Simulation summary

## HfCu2Al5 in I4/mmm
r2SCAN results
calculated band gap with spin-orbit coupling: 0.00 eV

## Ca-Pd-Pt compound Ca$_{2}$PdPt in P4/mmm
r2SCAN results
calculated band gap with spin-orbit coupling: 0.00 eV